Computed values

| formula | symmetry | system | theory | remark | result |
|---|---|---|---|---|---|
| pyrite-type SiN₂ | - | +1.2% axial strain in the [001] direction | PBEsol | - | E_strain 2.192 meV/atom; uniaxial stress (+ tensile, − compressive) 8.076 GPa |
| LaF₃ | P6₃/mmc, hexagonal | -2% axial strain in the [0001] direction | MACE-MPA-0 (machine-learned potential) | - | E_strain 4.005 meV/atom; uniaxial stress (+ tensile, − compressive) -4.678 GPa |
| Zr₃NbAl₂C₂ | P3m1, trigonal | +1% biaxial strain parallel to (0001) | PET-OMat-S (machine-learned potential) | - | E_strain 2.938 meV/atom; ⟨σ_∥⟩ (tension positive) 2.788 GPa |
| CrV₂WN₄ | P6̄m2, hexagonal | -1.5% axial strain in the [0001] direction | PET-OMat-S (machine-learned potential) | - | E_strain 4.582 meV/atom; uniaxial stress (+ tensile, − compressive) -11.16 GPa |
| Nb₄Mo₈IrRh₃ | Cm, monoclinic | -3% biaxial strain parallel to (001) | SevenNet-0 (machine-learned potential) | - | E_strain 40.09 meV/atom; ⟨σ_∥⟩ (tension positive) -13.95 GPa |
| KHg4Bi3 | P4/mmm | -3% biaxial strain in the (001) plane | PBEsol | - | E_strain 8.220 meV/atom; ⟨σ_∥⟩ (tension positive) -1.038 GPa |
| c-Hf₃N₄ | - | -3% biaxial strain parallel to (110) | PBEsol | - | E_strain 32.40 meV/atom; ⟨σ_∥⟩ (tension positive) -17.16 GPa |
| InGa₂Al₃As₆ | P3m1, trigonal | -0.8% axial strain in the [112̄0] direction | MACE-MPA-0+D3(BJ) (machine-learned potential) | - | E_strain 0.411 meV/atom; uniaxial stress (+ tensile, − compressive) -0.698 GPa |
| Sc₄PSeS₂ | P2/m, monoclinic | -2% biaxial strain parallel to (100) | PET-OMat-S (machine-learned potential) | - | E_strain 6.807 meV/atom; ⟨σ_∥⟩ (tension positive) -2.897 GPa |
| LuI₃ | P6₃/m, hexagonal | [0001], [112̄0] shear strain component = +5.4% | CHGNet 0.3.0+D3(BJ) (machine-learned potential) | - | E_strain 1.301 meV/atom; shear stress 0.158 GPa |
| CaSb₂RuO₆ | R3, rhombohedral | -4.5% axial strain in the [0001] direction | SevenNet-0 (machine-learned potential) | - | E_strain 3.310 meV/atom; uniaxial stress (+ tensile, − compressive) -1.639 GPa |
| Nb₆Cr | C2/m, monoclinic | +2% biaxial strain parallel to (010) | PET-MAD-S 1.6 (machine-learned potential) | - | E_strain 8.987 meV/atom; ⟨σ_∥⟩ (tension positive) 4.171 GPa |
| C13H6Cl2N3O2 | P21/c | -4.5% biaxial strain in the (001) plane, other dimensions held | rVV10 | - | E_strain 5.677 meV/atom; ⟨σ_∥⟩ (tension positive) -1.984 GPa |
| VPd₇ | I4/mmm, tetragonal | +3% biaxial (110) strain at constant perpendicular cell length | PBEsol | - | E_strain 35.14 meV/atom; ⟨σ_∥⟩ (tension positive) 12.14 GPa |
| VTl₂F₄ | I4/mmm, tetragonal | -1% biaxial strain parallel to (110) | PET-OMat-S (machine-learned potential) | - | E_strain 0.674 meV/atom; ⟨σ_∥⟩ (tension positive) -0.594 GPa |
| K₃Na₂AuO₂Te | P4̄m2, tetragonal | +1% biaxial strain parallel to (001) | MACE-MPA-0 (machine-learned potential) | - | E_strain 0.802 meV/atom; ⟨σ_∥⟩ (tension positive) 0.456 GPa |
| K₂TaBr₆ | Fm3̄m, cubic | +0.75% biaxial strain parallel to (001) | PET-MAD-S 1.6 (machine-learned potential) | - | E_strain 0.173 meV/atom; ⟨σ_∥⟩ (tension positive) 0.123 GPa |
| WAlO₄ | Cmmm, orthorhombic | +1.5% biaxial (001) strain at constant perpendicular cell length | MACE-MPA-0 (machine-learned potential) | doubtful: it relaxed to a cell whose proportions differ from the given one's by over 8% | E_strain 6.722 meV/atom; ⟨σ_∥⟩ (tension positive) 6.505 GPa |
| Ir₈Ni | I4/mmm, tetragonal | -1.5% axial strain in the [100] direction | GFN1-xTB (tight binding) | - | E_strain 2.543 meV/atom; uniaxial stress (+ tensile, − compressive) -3.638 GPa |
| Ti₃IrCo₂ | P3̄m1, trigonal | +1% axial strain in the [11̄00] direction | MACE-MPA-0 (machine-learned potential) | - | E_strain 0.509 meV/atom; uniaxial stress (+ tensile, − compressive) 1.167 GPa |
| MgPdAu₆ | I4/mmm, tetragonal | -1.6% biaxial strain parallel to (001) | PBEsol | doubtful | E_strain 3.488 meV/atom |
| NaBa₄Ta₃O₁₂ | Im3̄m, cubic | [110], [001] shear strain component = +4.5% | r²SCAN+rVV10 | - | E_strain 7.696 meV/atom; shear stress 3.904 GPa |
| Ti3MoAl2 | Cmmm | +3% biaxial strain in the (100) plane, other dimensions held | EAM (force field) | - | E_strain 19.52 meV/atom; ⟨σ_∥⟩ (tension positive) 5.479 GPa |
| SbGaO₂Se | P4mm, tetragonal | +1.5% biaxial (001) strain at constant perpendicular cell length | PBEsol+D3(BJ) | - | E_strain 6.766 meV/atom; ⟨σ_∥⟩ (tension positive) 4.330 GPa |